First-principles data

Q: What does r2SCAN+rVV10 give for Sc8GeTe12 (#164)?
A: The magnetic moment per atom is 0.0 μB/atom.

Q: What does r²SCAN give for the (001) surface of Cs4ZnSe3 (P21/m)?
A: The ionization potential (IP) is 2.7 eV.